DFT results

formula	case	functional	remark	mean reaction energy (from zero up to this coverage) [eV]
initially bare ZrN(100), after adsorbing 7.2 I per nm²	reaction I(g) → I(surface), 0.84 nm² cell	RPBE//r²SCAN+rVV10	not checked against measurements	-2.21
ruthenium (10-10) surface, bare before adsorption, with 4.4 × 10¹⁴ S atoms/cm² adsorbed	reaction S(g) → S(surface), simulation cell with a 0.92 nm² cross-section parallel to the surface	RPBE//r²SCAN+rVV10	r2SCAN+rVV10 missed its lab check; r2SCAN+rVV10's magnetism here may be an artefact	-5.33
Ge(100)-(2×1), with one Cl on each dimer atom, after adsorbing 18.8 O per nm²	reaction H2O(g) → O(surface) + H2(g), 1.28 nm² cell	RPBE//r²SCAN+rVV10	r2SCAN+rVV10 missed its lab check on metals; a rebuilt layer, which a real surface needn't reach	0.32
niobium (110) surface, bare before adsorption, with 13.0 × 10¹⁴ F atoms/cm² adsorbed	reaction HF(g) → F(surface) + 1/2 H2(g), simulation cell with a 0.92 nm² cross-section parallel to the surface	RPBE//r²SCAN+rVV10	r2SCAN+rVV10 missed its lab check	-1.65